[PBEsol] KRu2As2 [I4/mmm]: phonon contribution to the resistivity at room temperature along the best-conducting axis = 14.30 μΩ-cm, ratio of the resistivity along the least conductive direction to that along the most conductive = 4.10, Ziman resistivity ρe-ph at T = 77 K = 3.05 μΩ-cm, relative temperature coefficient of the electron-phonon resistivity, d(ln ρ)/dT, at room temperature = 0.37 % per K, electron mean free time in the Drude model at room temperature = 20.3 fs, ħω_p (PBEsol) = 3.55 eV
[HSE06] AgTbPo2 [P212121] (remark: 4f levels left out): calculated Eg = 1.06 eV
[HSE06+D3] CdKSb [Pnma]: net magnetization = 0.00 μ_B/atom
[a learned potential, harmonic, on a structure that the potential relaxed and DFT didn't] V2ZrH3 [R-3m], element: H: MLIP-predicted lowest ω_opt(Γ) (< 0 if imaginary) = 161 cm^-1, ML-potential frequency of the top Gamma-point phonon excluding the LO shift = 1540 cm^-1, MLIP-predicted frequency of the softest cell-doubling mode (negative for an unstable mode) = 106 cm^-1, imaginary soft-mode frequency from an ML potential (most negative value, 0 if none) = 0 cm^-1, maximum phonon frequency (machine-learning potential) = 1544 cm^-1, average phonon frequency from a machine-learning interatomic potential = 747 cm^-1
[Boltzmann equation in PET-MAD (on a structure that the potential relaxed and DFT didn't)] CaCl2-type platinum dioxide, temperature: 300: phonon mean free path at 50% cumulative lattice thermal conductivity at room temperature (BTE, machine-learning potential) = 72.3 nm
[r²SCAN] CuNi4La [P-6m2]: calculated Eg = 0.00 eV; vs measured: CuNi4La (Haucke compound, P6/mmm): band gap = 0 eV (a metal, no gap)
[r²SCAN+rVV10] Mo5TaK2S6 [Pm]: E_form = -0.93 eV/atom
[r²SCAN+rVV10] GaYS [P4/nmm]: net magnetization = 0.00 μ_B/atom
[r²SCAN] ordered Cs0.5Na0.5O [P63/mmc]: ε_inf = 2.90, lowest optic-mode frequency ω_opt,min = 38 cm^-1, highest zone-centre phonon wavenumber with the longitudinal-optical (LO) correction = 817 cm^-1, ν(Na) for oscillation in unison with its own images = 204 cm^-1
[r²SCAN+rVV10] In2O6C4 [C2/m]: net magnetization = 0.00 μ_B/atom
[r²SCAN] Pb2IrZr6 [P-62m]: density = 9.43 g cm⁻³, E_coh = 5.69 eV/atom, density of states at the Fermi level = 0.92 per eV per atom
[PBEsol] Ni4HfP2 [P42/mnm]: volume = 11.8 Å³ per atom